First-principles data

MACE-MPA-0 (machine-learned potential) predicts that a neutral Se-on-Te antisite in Ge4Se3Te [Pm] (32-atom cell, from the pure elements) (remark: doubtful: it includes the strain energy of another functional's geometry) has a defect formation enthalpy ΔHf of -0.48 eV.